Simulation summary

ωB97M-V/SMD//B3LYP-D4 with no outer waters predicts that the aqueous [GeCl(OH)₂]⁻ ion (trigonal-pyramidal geometry, singlet state) has a Ge–Cl Wiberg BO of 0.59, a lowest Ge–OH Wiberg bond index of 0.71 and a Ge–OH Wiberg bond order (highest value) of 0.74.